trigonal CCr₂Mo₂N₃ (P3m1) was studied in SCAN, where its density of states N(E) averaged over approximately EF ± 0.4 eV equals 0.485 states/eV per atom.
Within PET-MAD-S 1.6+D3(BJ) (machine-learned potential), rhombohedral HgSeTeZn (R3m) is found to have a bulk modulus B0 of 48 GPa.
monoclinic O₄SiSn(010) surface (Pc) (10.7 Å slab) was studied in PBEsol, where its CBM depth below vacuum equals 5.25 eV.
B1 yttrium mononitride(001) surface (7.3 Å slab) was studied in LAK, where its CBM depth below vacuum equals 2.45 eV.